Computed values

| Crystal | System | Theory | Remark | Shortest bond length Mo-Mo [Å] | Longest bond length Mo-Mo [Å] | Bond length Mo-C (to the adsorbate) [Å] | Bond length Mo-Hf (to the adsorbate) [Å] |
|---|---|---|---|---|---|---|---|
| bare Mo(110) | surface Mo atom (bonded to 10 Mo, and to C and Hf of the adsorbate; 0.1 Å above the adsorbate-free surface's top heavy atom) beside intact adsorbed Hf(MeCp)2Me(OMe), coverage 0.65 per nm² | r2SCAN+rVV10 | partly dissociated, with a bond stretched by over 18%; at best metastable, as a reacted form is lower | 2.69 | 3.26 | 2.33 | 3.02 |